Computed values

crystal & symmetry & system & method & remark & result \\
\hline
Al₈SiCN₄S₂ & Amm2, No. 38 & - & DFT-LDA & - & density of states within about 0.4 eV of the Fermi level 0.125 states/eV per atom \\
Cr₂Pt₉Cu & P4/mmm, No. 123 & - & r²SCAN & - & density of states within about 0.4 eV of the Fermi level 1.034 states/eV per atom; spin polarisation near the Fermi level 31.50 %; largest spin moment on one atom 3.078 μB \\
Ta₂MnPt₉ & P4/mmm, No. 123 & - & WC & - & density of states within about 0.4 eV of the Fermi level 0.410 states/eV per atom; spin polarisation near the Fermi level -2.89 %; largest spin moment on one atom 4.169 μB \\
Sc₂Ti₂Ni₇Pd₅ & I-42m, No. 121 & - & r²SCAN & - & density of states within about 0.4 eV of the Fermi level 0.727 states/eV per atom \\
RhC₄N₂H₄Br₂ & Cmmm, No. 65 & - & r2SCAN+rVV10 & - & density of states within about 0.4 eV of the Fermi level 0.081 states/eV per atom; spin polarisation near the Fermi level 63.65 %; largest spin moment on one atom 0.641 μB \\
TaMoW2Co8 & P3m1 & - & r²SCAN & doubtful: the average over energy may be far from the value at the Fermi level itself, and can even change the other way & density of states within about 0.4 eV of the Fermi level 1.386 states/eV per atom \\
ScMn₂B₆ & Immm, No. 71 & spins ferromagnetic & WC & - & density of states within about 0.4 eV of the Fermi level 0.440 states/eV per atom; spin polarisation near the Fermi level 6.22 %; largest spin moment on one atom 0.555 μB \\
Fe₁₃Ge₃ & Pm-3m, No. 221 & - & GGA-PBEsol & - & density of states within about 0.4 eV of the Fermi level 0.976 states/eV per atom; spin polarisation near the Fermi level -1.19 %; largest spin moment on one atom 2.478 μB \\